DFT results

[r2SCAN+rVV10] (101)-oriented α-cristobalite SiO2 with a single-silanol surface concentration of 4.9 × 10¹⁴ cm⁻², C atom (in C2HO3Ru; bonded to O and Ru; one of 2 alike) of the adsorbed product of the step O-Ru(C5H5)(CO)2* + H2O → O-Ru(OH)(CO)2* + CpH (earlier: RuCpEt(CO)2 binds at O-H and loses Et as C2H6), coverage 0.61 per nm² (remark: the product may have lower forms): d(C–O) = 1.14 Å, d(C–Ru) = 1.83 Å, z − z(top heavy atom of the adsorbate-free surface) = 1.2 Å